Calculated properties

gaseous MoCl3(NCMe), name: (acetonitrile)trichloromolybdenum / B2GP-PLYP-D3(BJ)//ωB97X-D3(BJ) (remark: not checked against measurements; the ion may have a lower form) / adiabatic electron affinity (the anion is rearranged) 2.57 eV
gaseous FeO, name: iron monoxide / PBE0-D3(BJ)//ωB97X-D3(BJ) / adiabatic electron affinity 1.38 eV
gaseous SbCl2(py), name: dichloro(pyridine)antimony / ωB97M-V//ωB97X-D3(BJ) (remark: not checked against measurements) / adiabatic electron affinity (the anion is in loosely held pieces) 1.90 eV
gaseous BMe2(StBu), name: (tert-butanethiolato)dimethylborane / CCSD(T)//ωB97X-D3(BJ) (remark: not checked against measurements; the ion is at best metastable) / adiabatic electron affinity -0.54 eV / anion vertical detachment energy 0.33 eV
gaseous CoCp(chd), name: (1,3-cyclohexadiene)(cyclopentadienyl)cobalt / B2GP-PLYP-D3(BJ)//ωB97X-D3(BJ) (remark: not checked against measurements; the double hybrid and the other functionals disagree) / adiabatic electron affinity -1.02 eV
gaseous Co(iPr-amd)2, name: bis(N,N'-diisopropylacetamidinato)cobalt / PBE0-D3(BJ)//ωB97X-D3(BJ) (remark: not checked against measurements; the double hybrid and the other functionals disagree; the ion is at best metastable) / adiabatic electron affinity -0.21 eV / anion vertical detachment energy 0.45 eV
gaseous MnCp(CO)2(NCMe), name: (acetonitrile)dicarbonyl(cyclopentadienyl)manganese / r2SCAN-D4//ωB97X-D3(BJ) (remark: not checked against measurements; the double hybrid and the other functionals disagree; the ion may have a lower form) / adiabatic electron affinity (the anion is in loosely held pieces) 0.76 eV
gaseous Mo(MeCp)(CO)2, name: dicarbonyl(methylcyclopentadienyl)molybdenum / PBE0-D3(BJ)//ωB97X-D3(BJ) / adiabatic electron affinity 1.56 eV
gaseous PtCl(PMe3), name: chloro(trimethylphosphine)platinum / ωB97M-V//ωB97X-D3(BJ) (remark: not checked against measurements) / adiabatic electron affinity 2.13 eV
gaseous Nb(SiMe3)F3, name: trifluoro(trimethylsilyl)niobium / ωB97M-V//ωB97X-D3(BJ) (remark: not checked against measurements) / adiabatic electron affinity 1.48 eV
gaseous Sb(NHMe)3, name: tris(methylamido)antimony / CCSD(T)//ωB97X-D3(BJ) (remark: not checked against measurements; the ion is at best metastable) / adiabatic electron affinity -0.34 eV / anion vertical detachment energy 0.74 eV
gaseous Hf(OMe)3(NMe3), name: trimethoxo(trimethylamine)hafnium / ωB97M-V//ωB97X-D3(BJ) (remark: not checked against measurements; the ion is at best metastable) / adiabatic electron affinity -0.12 eV
gaseous Ru(NH2)(hfac)(CO), name: amido(carbonyl)(hexafluoroacetylacetonato)ruthenium / ωB97M-V//ωB97X-D3(BJ) (remark: not checked against measurements; a ground state's spin is unsure) / adiabatic electron affinity 2.30 eV
gaseous Cu(nacnac)(PF3), name: (N,N'-dimethyl-2,4-pentanediiminato)(trifluorophosphine)copper / B2GP-PLYP-D3(BJ)//ωB97X-D3(BJ) (remark: not checked against measurements) / adiabatic electron affinity -0.14 eV / anion vertical detachment energy 2.58 eV
gaseous CoCp(PMe3), name: (cyclopentadienyl)(trimethylphosphine)cobalt / B2GP-PLYP-D3(BJ)//ωB97X-D3(BJ) (remark: not checked against measurements; spin-contaminated; an electronic state is unsure; more diffuse functions might bind the anion more; the ion is at best metastable; a dipole-bound anion wouldn't show in this basis) / adiabatic electron affinity -0.60 eV
gaseous TiH4, name: titanium tetrahydride / PBE0-D3(BJ)//ωB97X-D3(BJ) / adiabatic electron affinity 1.72 eV
gaseous YCl(NiPr2), name: chloro(diisopropylamido)yttrium / ωB97M-V//ωB97X-D3(BJ) (remark: not checked against measurements) / adiabatic electron affinity (the anion is rearranged) 0.98 eV
gaseous MgH(NiPr2), name: (diisopropylamido)hydridomagnesium / PBE0-D3(BJ)//ωB97X-D3(BJ) (remark: not checked against measurements; the ion is at best metastable) / adiabatic electron affinity 0.15 eV / anion vertical detachment energy 0.94 eV
gaseous MnCp(CO)2(CNMe), name: dicarbonyl(cyclopentadienyl)(methyl isocyanide)manganese / r2SCAN-D4//ωB97X-D3(BJ) (remark: not checked against measurements; the ion is at best metastable; a dipole-bound anion wouldn't show in this basis) / adiabatic electron affinity 0.16 eV